Computed values

[PBEsol] Fe3CoPdNi7 in Pmm2, +1.5% biaxial strain in the (001) plane: unit cell dimension a = 3.580 angstrom, b-axis lattice constant = 3.621 angstrom, c-axis lattice parameter = 10.30 angstrom, crystallographic density Dx = 9.248 g/cm³, ⟨dNN⟩ = 2.458 angstrom, shortest Fe–neighbor distance in the first coordination shell = 2.427 angstrom
[rSCAN] Pb3C2Ge in Cm: density of states within about 0.4 eV of the Fermi energy = 0.154 states/eV per atom
[PBEsol] MgCoO2 in Pmc21 (remark: not the ground state): formation energy from the elements = -1.63 eV per atom
[PBEsol] Ta3VO10 in Pm: calculated smallest direct gap = 1.537 eV